First-principles data

According to detailed balance with unit sticking on RPBE//rev-vdW-DF2, IrCp(CO)2 adsorbed on Ir(211) (remark: the same calculation in rev-vdW-DF2 missed its lab check on binding energies; a pose with a barely broken bond is lower; some starts fell apart, so it may be short-lived) has a log10 k_des (s⁻¹) at 200 °C of -8.9, a log10 k_des (s⁻¹) at 300 °C of -4.1 and a log10 k_des (s⁻¹) at 400 °C of -0.7.